crystal & case & functional & remark & log10 of the backward rate constant in s⁻¹ (300 °C, per site at unit coverages) \\
\hline
dissociation of adsorbed BCl$_3$ into adsorbed BCl$_2$ and Cl on B-precovered Mo(321) (23.4 B atoms per nm²) & supercell area of 1.11 nm² & harmonic transition-state theory on rev-vdW-DF2 & this method missed its lab check on clean surfaces' barriers; the surface itself rearranges; the layer rearranges into a lower form than its reference; the layer has a lower arrangement that the search missed; the saddle has no imaginary mode on a rigid slab; counts from the reactant's rearranged layer & 9.1 \\